Simulation summary

r2SCAN meta-GGA predicts that triclinic CaCu₁₅ZnGa₁₅Te₃₂ (P1) has a theoretical density of 5.77 g/cm^3, a signed distance to the hull of all other phases (positive above) of 25 meV/atom and an energy of cohesion of 3.15 eV per atom. HSE06+D3 predicts that orthorhombic K₇AsS₂ (Cmcm) has a mean atomic volume of 30.7 Å^3/atom.